Simulation summary

With transition-state theory on HSE06-D3(BJ)//r2SCAN+rVV10, we obtain for tetrakis(ethylmethylamido)hafnium adsorbed on a full inhibitor layer of acetic acid (bound by AcOH + NH2* → C2H3O2* + NH3; 4.3 per nm²), less one molecule per cell, on amorphous Si3N4 film surface with NH2 and NH site densities of 4.3 and 4.3 nm⁻², respectively (lateral cell area: 1.16 nm²) (remark: not checked against measurements; crowded by its periodic images; one patch of a glass that a learned potential made; the slab has a lower form; with estimated vibrations) an Arrhenius activation energy for molecular desorption (250 °C) of 1.11 eV, a log10(k_des/s⁻¹) for molecular desorption at 150 °C of 9.1 and a log10(k_des/s⁻¹) for molecular desorption at 250 °C of 11.6.

With transition-state theory on optB88-vdW//r2SCAN+rVV10, we obtain for tricarbonyl(trimethylenemethane)ruthenium adsorbed on a full inhibitor layer of thiophene (bound by thiophene → C4H4S*; 2.5 per nm²) on clean Ru(0001) (lateral cell area: 1.57 nm²) (remark: not checked against measurements; with estimated vibrations) an Arrhenius activation energy for molecular desorption (250 °C) of 0.79 eV, a log10(k_des/s⁻¹) for molecular desorption at 150 °C of 8.2, a log10(k_des/s⁻¹) for molecular desorption at 250 °C of 10.0 and a log10(k_des/s⁻¹) for molecular desorption at 350 °C of 11.2.

With transition-state theory on r2SCAN+rVV10, we obtain for HfCl4 adsorbed on a full inhibitor layer of benzenethiol (bound by PhSH → C6H5* + S* + ½ H2; 2.0 per nm²), less one molecule per cell, on bare W(110) (1.48 nm² cell) (remark: not checked against measurements; with estimated vibrations) an Arrhenius activation energy for molecular desorption (250 °C) of 2.59 eV, a log10 A (s⁻¹), molecular desorption, 250 °C of 18.3, a log10(k_des/s⁻¹) for molecular desorption at 150 °C of -12.5, a log10(k_des/s⁻¹) for molecular desorption at 250 °C of -6.6 and a log10(k_des/s⁻¹) for molecular desorption at 350 °C of -2.6.

Calculations on thiophene adsorbed on amorphous HfO2 with 6.7 OH per nm² (1.19 nm² cell) with transition-state theory on rev-vdW-DF2//r2SCAN+rVV10 (remark: not checked against measurements; one patch of a glass that a learned potential made) yield an Arrhenius activation energy for molecular desorption (250 °C) of 0.52 eV, a log10(k_des/s⁻¹) for molecular desorption at 150 °C of 9.6, a log10(k_des/s⁻¹) for molecular desorption at 250 °C of 10.9, a log10(k_des/s⁻¹) for molecular desorption at 350 °C of 11.7 and a log10(k_des/s⁻¹) for molecular desorption at 450 °C of 12.2.